Within HSE06@PBE, sodium plumbite (Na$_2$PbO$_2$) (P2$_1$2$_1$2$_1$, No. 19) is found to have a calculated energy gap of 3.21 eV.
Within PW91, tetracobalt nitride (Co$_4$N) (Pm-3m, No. 221) (in the unit cell of Mn$_4$N) is found to have a calculated energy gap of 0.00 eV.